Simulation summary

MS-PBEl run on Sc-Ga compound ScGa2 [P21/m] finished: density of states within about 0.4 eV of the Fermi energy = 0.556 states/eV per atom
LDA run on Ge3Sn4 [R3m] finished: density of states within about 0.4 eV of the Fermi energy = 0.082 states/eV per atom